AlBMo MAB phase in Cmcm was studied in DFT-r2SCAN, where its logarithmically averaged phonon energy ħω_log equals 31.8 meV and its r2SCAN-calculated λ × mean-squared phonon energy equals 382 meV².
Within DFT-PBEsol, CaRhSi2 in Cmcm is found to have a logarithmically averaged phonon energy ħω_log of 10.6 meV, a clean-limit London penetration depth of 52 nm, an intrinsic coherence length ξ_0 of 106 nm, a Fermi-surface variation of the superconducting energy gap Δ of 62 % and a product λ⟨ω²⟩ of EPC constant and mean square phonon frequency of 269 meV².
Within DFT-PBEsol, ScS (scandium monosulfide) in P6_3/mmc is found to have a logarithmically averaged phonon energy ħω_log of 25.0 meV and a product λ⟨ω²⟩ of EPC constant and mean square phonon frequency of 258 meV².
Within DFT-PBEsol, AlCoSiTc in F-43m is found to have a logarithmically averaged phonon energy ħω_log of 21.6 meV and a product λ⟨ω²⟩ of EPC constant and mean square phonon frequency of 170 meV².